| compound | system | theory | remark | point-charge polarization with formal ionic charges [μC/cm2] |
|---|---|---|---|---|
| (Al, Nb) co-doped BaTiO$_{3}$ perovskite (1 Al and 1 Nb on Ti sites per 8 f.u.) | lowest arrangement found, stress-free, space group Cm, pseudocubic axes a ≤ b ≤ c | PBEsol | not checked against measurements; the cell is polar, so this may be a frozen ferroelectric's response; includes local shifts around the defects | 14.0 |